HfZr5VSb2 in Amm2 by WC (remark: doubtful: it includes the strain energy of another functional's geometry) -> energy of mixing ΔE_mix (reference states: Zr6VSb2 and Hf6VSb2, both in space group P-62m) 11.19 meV/atom